DFT results

Compound, Space group, Method, Remark, Excess enthalpy over a mechanical mixture of C2/m Fr2Na3Br5 and C2/m Fr2Na3Cl5 [meV atom⁻¹]
Na3Fr2Br4Cl, No. 12, hybrid DFT (HSE06), doubtful: it includes the strain energy of another functional's geometry, -2.018